{"compound": "Ti2Si2O7", "space_group": "C2/m", "method": "r²SCAN+U with the gap of HSE06, with independent particles", "extinction coefficient κ of the film at a wavelength of 248 nm": 0.07, "film refractive index at 248 nm": 2.05}
{"compound": "Li2LuCu2Te4", "space_group": "R-3m", "method": "r²SCAN+D4, with independent particles", "extinction coefficient κ of the film at a wavelength of 248 nm": 1.59, "film refractive index at 248 nm": 2.74}
{"compound": "La4Ni3O10 (lanthanum nickel oxide)", "space_group": "Cmce", "method": "r²SCAN, with independent particles", "extinction coefficient κ of the film at a wavelength of 248 nm": 0.44, "film refractive index at 248 nm": 2.47}
{"compound": "MoVO5F", "space_group": "P-1", "method": "r²SCAN+U with the gap of HSE06, with independent particles", "extinction coefficient κ of the film at a wavelength of 248 nm": 1.47, "film refractive index at 248 nm": 2.72}
{"compound": "Cs4Zn5BeTe8 (cesium zinc beryllium telluride)", "space_group": "I222", "method": "r²SCAN with the gap of HSE06, with independent particles", "extinction coefficient κ of the film at a wavelength of 248 nm": 1.66, "film refractive index at 248 nm": 2.80}
{"compound": "Cu2Pd3O8 (copper palladium oxide)", "space_group": "P-1", "method": "r²SCAN+U with the gap of HSE06, with independent particles", "extinction coefficient κ of the film at a wavelength of 248 nm": 2.24, "film refractive index at 248 nm": 2.64}
{"compound": "CuNbO3", "space_group": "R3c", "method": "r²SCAN+U with the gap of HSE06, with independent particles", "extinction coefficient κ of the film at a wavelength of 248 nm": 0.62, "film refractive index at 248 nm": 2.58}
{"compound": "Ta2Sc5C4N3", "space_group": "R-3m", "method": "r²SCAN, with independent particles", "extinction coefficient κ of the film at a wavelength of 248 nm": 1.68, "film refractive index at 248 nm": 2.70}
{"compound": "NbVO5", "space_group": "C2", "method": "r²SCAN+U with the gap of HSE06, with independent particles", "extinction coefficient κ of the film at a wavelength of 248 nm": 1.32, "film refractive index at 248 nm": 2.83}
{"compound": "InGaMoO6", "space_group": "P321", "method": "r²SCAN with the gap of HSE06, with independent particles", "extinction coefficient κ of the film at a wavelength of 248 nm": 1.87, "film refractive index at 248 nm": 2.09}
{"compound": "VTe3 (vanadium telluride)", "space_group": "Cmcm", "method": "r²SCAN+rVV10, with independent particles", "extinction coefficient κ of the film at a wavelength of 248 nm": 2.26, "film refractive index at 248 nm": 1.27}
{"compound": "Cu2PdO4 (copper palladium oxide)", "space_group": "Imma", "method": "r²SCAN+U with the gap of HSE06, with independent particles", "extinction coefficient κ of the film at a wavelength of 248 nm": 1.91, "film refractive index at 248 nm": 2.31}
{"compound": "Ni3PdPt2O9", "space_group": "P-3", "method": "r²SCAN+U with the gap of HSE06, with independent particles", "extinction coefficient κ of the film at a wavelength of 248 nm": 1.58, "film refractive index at 248 nm": 2.77}